r²SCAN run on nitrogen-on-oxygen substitutional defect in InGaZnO4 (amorphous), parent site O, CN = 4: Zn 1.91 Å, In 2.09 Å, In 2.18 Å, In 2.27 Å, Fermi level: CBM, references: ½N2, ½O2 (remark: a learned potential made the glass; not checked against measurements, and a related check on crystals missed; one site in one model; the holes would rather be in the valence band) finished: E_f (q = +1) = 6.48 eV
HSE06-D3//r²SCAN+rVV10 run on benzotriazole adsorbed on amorphous SiO2 with 4.1 OH per nm², non-dissociative adsorption, θ = 0.69 nm⁻² (remark: the same calculation in r2SCAN+rVV10 missed its lab check; one small patch, and a learned potential made the glass; the surface is metastable, as it has a lower form) finished: adsorption energy, defined as E(adsorbate/surface) − E(surface) − E(free adsorbate) = -1.55 eV